Computed values

formula; space group; system; method; calculated energy of the lowest unoccupied state relative to the highest occupied state [eV]
Ag₃NbSe₂Te₂; Cmm2, No. 35; point defect Nbᵢ×, 32-atom simulation cell; N12; 0.202
Zn₃S₂Te; P6₃mc, No. 186; point defect Sb_{Te}, on 1 of 6 sublattice sites; DFT (r2SCAN); 0.000